DFT results

[PBEsol] monoclinic LiLa2RuO6 (P2_1/c, no. 14) (remark: not the ground state): calculated occupied-unoccupied gap = 0.196 eV
[r²SCAN] (100)-oriented tetragonal MoCo2Ni surface (I-4m2, no. 119), t_film = 7.1 Å: work function Φ = 4.62 eV
[LDA] tetragonal Ba4AgZn (P4/mmm, no. 123) (remark: doubtful: it includes the strain energy of another functional's geometry): formation enthalpy = 0.05 eV/atom
[LDA] orthorhombic chromium antimony trisulfide (CrSbS3) (Pnma, no. 62), (001) surface plane, t_film = 12.5 Å: largest on-site spin moment = 3.273 μB
[BEEF-vdW] orthorhombic iron tetraboride (FeB4) (Pnnm, no. 58): N(E) within ~0.4 eV of EF = 0.372 states/eV per atom
[r2SCAN+D3(BJ)-ATM] (11-20)-oriented trigonal Na2SrO2 surface (P-3m1, no. 164), t_film = 7.5 Å: calculated smallest valence-to-conduction band gap at the same k-point = 2.342 eV
[HSE06] trigonal Na3InCl6 (P-31c), (0001) surface, 12.4 Å film: E_vac − E_VBM = 9.26 eV
[HSE06] PdCuSn4 (Fmmm), Ag substituting for Cu, 1 in 4: N(E) within ~0.4 eV of EF = 0.349 states/eV per atom